Computed values

compound; symmetry; method; result
Ga2Ca3P4; No. 58; DD-RSH-CAM with spin-orbit coupling; offset of the lowest direct gap above the band gap calculated with DD-RSH-CAM 0.00 eV
filled skutterudite Fe4NdSb12; -; r²SCAN; "shear modulus μ 60 GPa; Young modulus 143 GPa"
titania-II; No. 60; PBE; net magnetization 0.00 μ_B/atom
W2Be3Sr3O12; No. 230; HSE06; computed VBM–CBM gap 4.54 eV
arsenic(V) chloride (AsCl5); No. 59; r²SCAN; net magnetization 0.00 μ_B/atom
CoK2Cl6; No. 225; PBE; mean atomic volume 26.0 Å³/atom
Mo3YLiO8; No. 156; r2SCAN+U; E_form -2.38 eV/atom
RbFe(O2)(S2O6); P2/m; HSE06; net magnetization 0.42 μ_B/atom